gas-phase unimolecular decomposition of the MoCl(CO)2 cation to the MoCl(CO) cation and neutral CO | ωB97M-V//ωB97X-D3(BJ) (remark: not checked against measurements; a ground state's spin is unsure) | E_diss at 0 K 1.29 eV
perovskite-phase CaTiO3 with 2 yttrium substituted for titanium and 1 oxygen vacancy for every 8 formula units, most stable of the configurations tested, unstressed, P1 space group | DD-PBE0 on r2SCAN+rVV10 geometries (remark: not checked against measurements) | computed electronic band gap 5.1 eV
Si-C bond oxidation by H2O2(aq) (low-k organosilicate, cluster model Si(OSiH3)3-CH3), +3 explicit H2O, 1 M etchant, 1-step oxidation, alternative to the lowest route found | ωB97M-V/SMD//B3LYP-D4 (remark: this method missed its lab check) | Gibbs free energy barrier at 25 °C (largest rise from the reactants or any preceding minimum) 178.1 kJ/mol
the reaction HCO* → CO* + H* on Ir(111) | r2SCAN+rVV10//rev-vdW-DF2 (remark: not checked against measurements) | reaction energy E_rxn, non-interacting separate adsorbates -1.16 eV